Simulation summary

Crystal	Case	Method	Remark	σ_peak (O K-edge absorption, 1st of 3 peaks) [Mb]	Oxygen K-edge photoabsorption cross section at peak 2 of 3 [Mb]	O K-edge XANES peak cross-section (peak 3 of 3) [Mb]
InGaZnO4 with an amorphous structure	O atom (neighbours Ga at 1.87 Å (which has 5 O), In at 1.99 Å (5 O), In at 2.17 Å (6 O); 2.56 Å from the defect) at an O vacancy (charge +2; the missing O was bonded to 2 In and 2 Ga; nearest metals In at 2.2 Å, Ga at 2.3 Å, Ga at 2.4 Å, In at 2.7 Å and Ga at 3.3 Å), 1 eV broadening, energy scale calibrated to ZnO's measured peak	LAK with a full core hole on r2SCAN geometries	not checked against measurements; a learned potential made the glass	0.64	0.97	0.71